Simulation summary

- Pb5S4Se (C2/m), -1.5% biaxial strain in the (001) plane: r2SCAN meta-GGA strain energy E$_s$ 4.324 meV atom⁻¹, average in-plane normal stress (+ tensile, − compressive) -1.679 GPa